Task: estimate the r2SCAN result for Ni12Pd2Ge7 in P-6.
Answer: plasma energy 3.69 eV, v_F,rms 4.42 ×10⁵ m/s, resistivity–mean free path product (ρλ) 16.5 ×10⁻¹⁶ Ω m², smallest principal plasma frequency 3.37 eV, highest plasma frequency ω_p in any direction 4.26 eV and product of resistivity and electron mean free path along the most favourable axis 11.6 ×10⁻¹⁶ Ω m²

Task: estimate the r2SCAN result for Cu₅ZnGaAl₂ in Cmc2₁.
Answer: plasma energy 5.75 eV, v_F,rms 7.72 ×10⁵ m/s, resistivity–mean free path product (ρλ) 12.4 ×10⁻¹⁶ Ω m², smallest principal plasma frequency 4.68 eV, highest plasma frequency ω_p in any direction 6.32 eV and product of resistivity and electron mean free path along the most favourable axis 10.5 ×10⁻¹⁶ Ω m²

Q: What does r2SCAN give for YRu₂P₂ in I4/mmm?
A: The plasma energy is 4.31 eV, the v_F,rms is 5.35 ×10⁵ m/s, the resistivity–mean free path product (ρλ) is 15.9 ×10⁻¹⁶ Ω m², the smallest principal plasma frequency is 3.69 eV, the highest plasma frequency ω_p in any direction is 5.34 eV and the product of resistivity and electron mean free path along the most favourable axis is 11.2 ×10⁻¹⁶ Ω m².

Q: What does r2SCAN give for YScPdAu in Amm2?
A: The plasma energy is 3.89 eV, the v_F,rms is 4.51 ×10⁵ m/s, the resistivity–mean free path product (ρλ) is 15.9 ×10⁻¹⁶ Ω m², the smallest principal plasma frequency is 3.16 eV, the highest plasma frequency ω_p in any direction is 4.31 eV and the product of resistivity and electron mean free path along the most favourable axis is 13.2 ×10⁻¹⁶ Ω m².

Task: estimate the r2SCAN result for TiTaCrRu in P4mm.
Answer: plasma energy 4.83 eV, v_F,rms 5.27 ×10⁵ m/s, resistivity–mean free path product (ρλ) 11.8 ×10⁻¹⁶ Ω m², smallest principal plasma frequency 4.27 eV, highest plasma frequency ω_p in any direction 5.09 eV and product of resistivity and electron mean free path along the most favourable axis 10.8 ×10⁻¹⁶ Ω m²

Q: What does r2SCAN give for Gd₄Zn₅Ge₆ in Cmc2₁?
A: The plasma energy is 1.06 eV, the v_F,rms is 3.40 ×10⁵ m/s, the resistivity–mean free path product (ρλ) is 162 ×10⁻¹⁶ Ω m², the smallest principal plasma frequency is 0.76 eV, the highest plasma frequency ω_p in any direction is 1.31 eV and the product of resistivity and electron mean free path along the most favourable axis is 112 ×10⁻¹⁶ Ω m².

Q: What does r2SCAN give for 12L-perovskite Ba₄CeIr₃O₁₂?
A: The plasma energy is 0.94 eV, the v_F,rms is 1.25 ×10⁵ m/s, the resistivity–mean free path product (ρλ) is 72.8 ×10⁻¹⁶ Ω m², the smallest principal plasma frequency is 0.89 eV, the highest plasma frequency ω_p in any direction is 1.01 eV and the product of resistivity and electron mean free path along the most favourable axis is 64.5 ×10⁻¹⁶ Ω m².

Q: What does r2SCAN give for Hf3Cu2Zn9 in Immm?
A: The plasma energy is 3.72 eV, the v_F,rms is 4.29 ×10⁵ m/s, the resistivity–mean free path product (ρλ) is 16.6 ×10⁻¹⁶ Ω m², the smallest principal plasma frequency is 3.24 eV, the highest plasma frequency ω_p in any direction is 3.98 eV and the product of resistivity and electron mean free path along the most favourable axis is 14.5 ×10⁻¹⁶ Ω m².

Task: estimate the r2SCAN result for V₄Cr₂Ga in R3̄m.
Answer: plasma energy 1.98 eV, v_F,rms 1.19 ×10⁵ m/s, resistivity–mean free path product (ρλ) 17.0 ×10⁻¹⁶ Ω m², smallest principal plasma frequency 1.75 eV, highest plasma frequency ω_p in any direction 2.36 eV and product of resistivity and electron mean free path along the most favourable axis 12.5 ×10⁻¹⁶ Ω m²

Q: What does r2SCAN give for La₂Ni₃CuSn₄ in P4̄m2?
A: The plasma energy is 4.52 eV, the v_F,rms is 5.80 ×10⁵ m/s, the resistivity–mean free path product (ρλ) is 14.3 ×10⁻¹⁶ Ω m², the smallest principal plasma frequency is 4.00 eV, the highest plasma frequency ω_p in any direction is 4.77 eV and the product of resistivity and electron mean free path along the most favourable axis is 12.7 ×10⁻¹⁶ Ω m².

Task: estimate the r2SCAN+rVV10 result for K₃NpSn₂S₆ in C2/m.
Answer: plasma energy 1.25 eV, v_F,rms 2.31 ×10⁵ m/s, resistivity–mean free path product (ρλ) 79.1 ×10⁻¹⁶ Ω m², smallest principal plasma frequency 0.10 eV, highest plasma frequency ω_p in any direction 1.55 eV and product of resistivity and electron mean free path along the most favourable axis 51.6 ×10⁻¹⁶ Ω m²

Task: estimate the r2SCAN result for Ca₄Cu₂Ag₅ in P2/m.
Answer: plasma energy 4.44 eV, v_F,rms 6.91 ×10⁵ m/s, resistivity–mean free path product (ρλ) 18.4 ×10⁻¹⁶ Ω m², smallest principal plasma frequency 4.06 eV, highest plasma frequency ω_p in any direction 4.75 eV and product of resistivity and electron mean free path along the most favourable axis 17.5 ×10⁻¹⁶ Ω m²

Task: estimate the r2SCAN+rVV10 result for Ca₁₀Bi₃Sb₃ in P6̄2m.
Answer: plasma energy 0.68 eV, v_F,rms 2.24 ×10⁵ m/s, resistivity–mean free path product (ρλ) 265 ×10⁻¹⁶ Ω m², smallest principal plasma frequency 0.43 eV, highest plasma frequency ω_p in any direction 1.01 eV and product of resistivity and electron mean free path along the most favourable axis 129 ×10⁻¹⁶ Ω m²

Q: What does r2SCAN give for Sr3Au3Al in C2/m?
A: The plasma energy is 2.94 eV, the v_F,rms is 3.85 ×10⁵ m/s, the resistivity–mean free path product (ρλ) is 24.5 ×10⁻¹⁶ Ω m², the smallest principal plasma frequency is 1.91 eV, the highest plasma frequency ω_p in any direction is 3.53 eV and the product of resistivity and electron mean free path along the most favourable axis is 17.2 ×10⁻¹⁶ Ω m².

Q: What does r2SCAN give for V₂CrPt₉ in P4/mmm?
A: The plasma energy is 4.04 eV, the v_F,rms is 3.24 ×10⁵ m/s, the resistivity–mean free path product (ρλ) is 11.2 ×10⁻¹⁶ Ω m², the smallest principal plasma frequency is 3.35 eV, the highest plasma frequency ω_p in any direction is 4.34 eV and the product of resistivity and electron mean free path along the most favourable axis is 9.58 ×10⁻¹⁶ Ω m².

Task: estimate the r2SCAN result for ScNb₂Ru₃ in P4/mmm.
Answer: plasma energy 3.87 eV, v_F,rms 4.05 ×10⁵ m/s, resistivity–mean free path product (ρλ) 15.1 ×10⁻¹⁶ Ω m², smallest principal plasma frequency 2.36 eV, highest plasma frequency ω_p in any direction 4.43 eV and product of resistivity and electron mean free path along the most favourable axis 11.6 ×10⁻¹⁶ Ω m²

Q: What does r2SCAN give for Mg₃Cu₂ in R3̄?
A: The plasma energy is 5.82 eV, the v_F,rms is 8.19 ×10⁵ m/s, the resistivity–mean free path product (ρλ) is 12.5 ×10⁻¹⁶ Ω m², the smallest principal plasma frequency is 5.43 eV, the highest plasma frequency ω_p in any direction is 6.54 eV and the product of resistivity and electron mean free path along the most favourable axis is 10.3 ×10⁻¹⁶ Ω m².

Q: What does r2SCAN give for AuAlSn in P4/nmm?
A: The plasma energy is 6.06 eV, the v_F,rms is 9.71 ×10⁵ m/s, the resistivity–mean free path product (ρλ) is 13.8 ×10⁻¹⁶ Ω m², the smallest principal plasma frequency is 5.89 eV, the highest plasma frequency ω_p in any direction is 6.14 eV and the product of resistivity and electron mean free path along the most favourable axis is 13.5 ×10⁻¹⁶ Ω m².

Q: What does r2SCAN give for Nb₆FeRh in I4/mmm?
A: The plasma energy is 4.11 eV, the v_F,rms is 3.64 ×10⁵ m/s, the resistivity–mean free path product (ρλ) is 12.6 ×10⁻¹⁶ Ω m², the smallest principal plasma frequency is 3.38 eV, the highest plasma frequency ω_p in any direction is 4.44 eV and the product of resistivity and electron mean free path along the most favourable axis is 11.1 ×10⁻¹⁶ Ω m².

Task: estimate the r2SCAN result for Sc₂VRu₃ in Cmmm.
Answer: plasma energy 4.87 eV, v_F,rms 6.77 ×10⁵ m/s, resistivity–mean free path product (ρλ) 14.8 ×10⁻¹⁶ Ω m², smallest principal plasma frequency 4.63 eV, highest plasma frequency ω_p in any direction 5.12 eV and product of resistivity and electron mean free path along the most favourable axis 13.3 ×10⁻¹⁶ Ω m²

Task: estimate the r2SCAN result for AgPtO3 in R-3.
Answer: plasma energy 1.75 eV, v_F,rms 1.79 ×10⁵ m/s, resistivity–mean free path product (ρλ) 30.3 ×10⁻¹⁶ Ω m², smallest principal plasma frequency 1.34 eV, highest plasma frequency ω_p in any direction 1.92 eV and product of resistivity and electron mean free path along the most favourable axis 25.8 ×10⁻¹⁶ Ω m²

Task: estimate the r2SCAN result for SrMg₉Zn₃ in C2/m.
Answer: plasma energy 4.71 eV, v_F,rms 7.10 ×10⁵ m/s, resistivity–mean free path product (ρλ) 17.1 ×10⁻¹⁶ Ω m², smallest principal plasma frequency 4.23 eV, highest plasma frequency ω_p in any direction 5.39 eV and product of resistivity and electron mean free path along the most favourable axis 14.0 ×10⁻¹⁶ Ω m²

Q: What does r2SCAN give for Rh₅InAl₄ in P4/mmm?
A: The plasma energy is 4.61 eV, the v_F,rms is 6.66 ×10⁵ m/s, the resistivity–mean free path product (ρλ) is 18.3 ×10⁻¹⁶ Ω m², the smallest principal plasma frequency is 4.51 eV, the highest plasma frequency ω_p in any direction is 4.66 eV and the product of resistivity and electron mean free path along the most favourable axis is 16.7 ×10⁻¹⁶ Ω m².

Task: estimate the r2SCAN+rVV10 result for ScMgBi2 in R3m.
Answer: plasma energy 4.26 eV, v_F,rms 6.20 ×10⁵ m/s, resistivity–mean free path product (ρλ) 19.4 ×10⁻¹⁶ Ω m², smallest principal plasma frequency 3.40 eV, highest plasma frequency ω_p in any direction 5.59 eV and product of resistivity and electron mean free path along the most favourable axis 12.5 ×10⁻¹⁶ Ω m²

Q: What does r2SCAN give for V₂RhPt₅ in Amm2?
A: The plasma energy is 3.26 eV, the v_F,rms is 2.50 ×10⁵ m/s, the resistivity–mean free path product (ρλ) is 13.0 ×10⁻¹⁶ Ω m², the smallest principal plasma frequency is 2.89 eV, the highest plasma frequency ω_p in any direction is 3.49 eV and the product of resistivity and electron mean free path along the most favourable axis is 11.9 ×10⁻¹⁶ Ω m².

Q: What does r2SCAN give for Ca₂NiRh₂ in Immm?
A: The plasma energy is 4.56 eV, the v_F,rms is 5.44 ×10⁵ m/s, the resistivity–mean free path product (ρλ) is 14.4 ×10⁻¹⁶ Ω m², the smallest principal plasma frequency is 1.51 eV, the highest plasma frequency ω_p in any direction is 6.47 eV and the product of resistivity and electron mean free path along the most favourable axis is 7.18 ×10⁻¹⁶ Ω m².

Q: What does r2SCAN give for La₂NiPt₆B in R3̄m?
A: The plasma energy is 3.08 eV, the v_F,rms is 4.26 ×10⁵ m/s, the resistivity–mean free path product (ρλ) is 24.5 ×10⁻¹⁶ Ω m², the smallest principal plasma frequency is 2.69 eV, the highest plasma frequency ω_p in any direction is 3.25 eV and the product of resistivity and electron mean free path along the most favourable axis is 23.4 ×10⁻¹⁶ Ω m².

Task: estimate the r2SCAN result for BaScPt₂Al in I4̄m2.
Answer: plasma energy 3.78 eV, v_F,rms 4.15 ×10⁵ m/s, resistivity–mean free path product (ρλ) 15.7 ×10⁻¹⁶ Ω m², smallest principal plasma frequency 3.36 eV, highest plasma frequency ω_p in any direction 3.98 eV and product of resistivity and electron mean free path along the most favourable axis 13.6 ×10⁻¹⁶ Ω m²

Task: estimate the r2SCAN result for Sc4Co2Au in R-3m.
Answer: plasma energy 2.99 eV, v_F,rms 3.55 ×10⁵ m/s, resistivity–mean free path product (ρλ) 20.4 ×10⁻¹⁶ Ω m², smallest principal plasma frequency 2.70 eV, highest plasma frequency ω_p in any direction 3.12 eV and product of resistivity and electron mean free path along the most favourable axis 18.5 ×10⁻¹⁶ Ω m²

Task: estimate the r2SCAN result for NiZnSn in F4̄3m.
Answer: plasma energy 8.03 eV, v_F,rms 10.0 ×10⁵ m/s and resistivity–mean free path product (ρλ) 7.71 ×10⁻¹⁶ Ω m²

Task: estimate the r2SCAN result for CaBe2Ge2-type HoIr₂Si₂.
Answer: plasma energy 4.10 eV, v_F,rms 5.04 ×10⁵ m/s, resistivity–mean free path product (ρλ) 15.8 ×10⁻¹⁶ Ω m², smallest principal plasma frequency 2.26 eV, highest plasma frequency ω_p in any direction 4.76 eV and product of resistivity and electron mean free path along the most favourable axis 12.0 ×10⁻¹⁶ Ω m²

Task: estimate the r2SCAN result for Y6FeSn2 in P-62m.
Answer: plasma energy 1.32 eV, v_F,rms 2.49 ×10⁵ m/s, resistivity–mean free path product (ρλ) 74.4 ×10⁻¹⁶ Ω m², smallest principal plasma frequency 1.04 eV, highest plasma frequency ω_p in any direction 1.75 eV and product of resistivity and electron mean free path along the most favourable axis 43.9 ×10⁻¹⁶ Ω m²